Calculated properties

wurtzite zinc monosulfide (space group P63mc, hexagonal), Fe_{Zn} center, 12.5% Fe-doped by DFT (PBEsol) -> total magnetic moment per cell 4 Bohr magnetons, maximum local spin moment 3.427 Bohr magnetons
La2Pd2Cd (space group P4/mbm, tetragonal) by DFT (PBEsol) -> atomic volume 23.7 A^3/atom
GeFe2O4 (space group I41/amd, tetragonal), Sb_{Ge} center, on 1 of 4 sublattice sites by MS2 -> DOS near EF (about ±0.4 eV) 0.338 states/eV per atom, spin polarization around the Fermi energy -80.51 %, total magnetic moment per cell 32.01 Bohr magnetons, maximum local spin moment 3.651 Bohr magnetons
wurtzite indium monoarsenide(11-20) surface (space group P63mc, hexagonal), 6.6 Å thick by DFT (PBE) -> electron affinity (EA) 4.14 eV; vs experimental value: InAs (cubic, F-43m): electron affinity 4.9 eV
TiSnF8 (space group Cmmm) by PBE0 (remark: doubtful: it includes the strain energy of another functional's geometry) -> excess enthalpy over a mechanical mixture of I4/mmm SnF4 and I4/mmm TiF4 0.773 meV atom⁻¹
Fe6Co4NiPt (space group C2/m) by r2SCAN meta-GGA (remark: doubtful: it includes the strain energy of another functional's geometry) -> E_form -0.10 eV per atom
ordered Hf0.6Zr0.4N (space group Immm, orthorhombic) by revPBE -> DOS near EF (about ±0.4 eV) 0.301 states/eV per atom
SnSi5C6 (space group P3m1, trigonal), neutral Va_{C} center (site 2 of 6), 48-site supercell by r2SCAN meta-GGA -> mean outward NN displacement Δr around the defect 0.079 Å, maximum host-atom displacement 0.135 Å
Mg8ZnCdO10 (space group R-3m) by SevenNet-l3i5 (machine-learned potential) -> E_form -2.38 eV per atom
Sr2ZrMnO6 (space group P4/mmm, tetragonal) by r2SCAN meta-GGA (remark: not the ground state) -> net magnetic moment μ 0.30 Bohr magnetons per atom
ordered W0.25Mo0.75N(11-20) surface (space group P-6m2, hexagonal), 5.7 Å thick by DFT (PBE) -> DOS near EF (about ±0.2 eV) 0.570 states/eV per atom
ordered Hf0.25Zr0.75SnTe4, 2D sheet by DFT-LDA -> vacuum work function 5.37 eV